Computed values

compound, system, functional, TS distance between the Ga and P atoms that become bonded [Å], TS distance between the Ga and H atoms that become bonded [Å], d(P–H) at the TS (bond cleaved) [Å], lower bound on the magnitude of the imaginary frequency at the transition state [cm⁻¹]
H-covered GaP(001)-2×2, "reaction GaCH3(g) + H* → GaH(CH3)* (insertion in a surface bond) at a surface P atom, one H on each dimer, 1.18 nm² cell", r2SCAN+rVV10, 3.24, 1.75, 1.73, 462